Calculated properties

[DFT-PBEsol] orthorhombic ordered TiSi0.75Ge0.25 (space group #47): formation energy = -0.6 eV/atom
[optB88-vdW] monoclinic ordered W0.5Mo0.5Si2 (space group #12) (remark: doubtful: it includes the strain energy of another functional's geometry): formation energy = -0.3 eV/atom
[MACE-MPA-0 (machine-learned potential)] tetragonal LaIrNiAs2 (space group #129): formation energy = -0.8 eV/atom
[rev-vdW-DF2] monoclinic Si6Ge2CSn3 (space group #8): formation energy = 0.3 eV/atom
[DFT-PBE] tetragonal ordered Sr0.5Ca1.5PbTiO6 (space group #81) (remark: doubtful: it includes the strain energy of another functional's geometry): formation energy = -2.4 eV/atom
[DFT-PBEsol] trigonal CrFeTe2 (space group #164) (remark: doubtful): formation energy = 0.0 eV/atom
[DFT-r2SCAN] tetragonal ordered Mg0.5Zn0.5SiAs2 (space group #82) (remark: doubtful: it includes the strain energy of another functional's geometry): formation energy = -0.3 eV/atom
[AM05] monoclinic Tl2ZnI3Cl (space group #4): formation energy = -1.0 eV/atom
[DFT-PBEsol] trigonal Zn6P3IBr2 (space group #157): formation energy = -0.4 eV/atom
[SevenNet-l3i5 (machine-learned potential)] rhombohedral Al4C (space group #166): formation energy = 0.3 eV/atom
[PET-MAD-S 1.6 (machine-learned potential)] monoclinic ordered Zr0.5Ti0.5SeTe (space group #6), ultrathin sheet, 1L (remark: doubtful: it includes the strain energy of another functional's geometry): formation energy = -1.1 eV/atom
[DFT (LDA)] monoclinic GeSi5 (space group #12): formation energy = 0.0 eV/atom
[SCAN] monoclinic ZrGe2Si3N8 (space group #6) (remark: doubtful: it includes the strain energy of another functional's geometry): formation energy = -0.9 eV/atom
[DFT-PBE] trigonal GeSiCSn (space group #156): formation energy = 0.4 eV/atom
[DFT-PBEsol] anatase hafnium oxide (remark: doubtful: it includes the strain energy of another functional's geometry): formation energy = -3.6 eV/atom [measured: HfO2 (monoclinic, P21/c): formation enthalpy -1144.7 kJ/mol (298 K)]
[PBE+D2] hexagonal lithium iodide (remark: doubtful: it includes the strain energy of another functional's geometry): formation energy = -1.6 eV/atom [measured: LiI (Fm-3m): formation enthalpy -271 kJ/mol, or -1.404 eV/atom (298 K)]
[DFT-PBEsol] orthorhombic Mg3ZnSO3 (space group #38): formation energy = -2.0 eV/atom
[PBE+D3] Sb2Se2Te (space group R3m) (remark: doubtful: it includes the strain energy of another functional's geometry): formation energy = -0.2 eV/atom
[MACE-MPA-0 (machine-learned potential)] tetragonal ordered Hf0.5Ti0.5GeO4 (space group #119): formation energy = -2.5 eV/atom
[SevenNet-l3i5 (machine-learned potential)] monoclinic ordered Ta0.5Nb0.5P (space group #8): formation energy = -1.0 eV/atom
[PET-OMat-S (machine-learned potential)] orthorhombic In2GaN3 (space group #36): formation energy = -0.1 eV/atom
[PET-OMAD-S (machine-learned potential)] Al5In3P4As2Sb2 (space group Cm): formation energy = -0.3 eV/atom
[rev-vdW-DF2] orthorhombic MgSn3O4 (space group #25), ultrathin sheet, 1L: formation energy = -1.6 eV/atom
[PET-OMat-S+D3(BJ) (machine-learned potential)] Ga5SbP3As (space group P1): formation energy = -0.3 eV/atom
[DFT-PBEsol] rhombohedral ordered Sn0.5Ge0.5InO3 (space group #146): formation energy = -1.5 eV/atom
[rev-vdW-DF2] AgPb4O4Cl (space group P4/n): formation energy = -1.1 eV/atom
[PET-MAD-S 1.6 (machine-learned potential)] trigonal rubidium hexafluorozirconate (space group #164): formation energy = -3.7 eV/atom
[DFT-PBEsol] monoclinic PbZnO2 (space group #11): formation energy = -1.2 eV/atom
[SevenNet-l3i5+D3(BJ) (machine-learned potential)] Mg6CdHgZn4O12 (space group P1): formation energy = -1.9 eV/atom
[PET-OMat-S (machine-learned potential)] HfV2C3 (space group Immm): formation energy = -0.5 eV/atom
[PET-OMat-S (machine-learned potential)] FeB-type titanium monosilicide (space group #62): formation energy = -0.8 eV/atom [measured: formation enthalpy -159 kJ/mol]
[DFT-PBEsol] cubic CaMg3O4 (space group #221): formation energy = -2.8 eV/atom